rev-vdW-DF2 run on TiMoSe4 (P-6m2), +1.5% shear strain between [0001] and [11-20] finished: computed band gap = 0.00 eV
PBEsol run on Ta2LiKO6 (R32, No. 155) finished: computed band gap = 2.51 eV
HSE06 run on diantimony tritelluride (Sb2Te3), two-dimensional structure finished: computed band gap = 0.99 eV
PBEsol run on w-BN (P63mc), -0.8% biaxial strain in the (11-20) plane finished: computed band gap = 4.90 eV; vs lab value: unstrained BN (hexagonal (h-BN), P63/mmc): band gap 5.8 eV (reflection)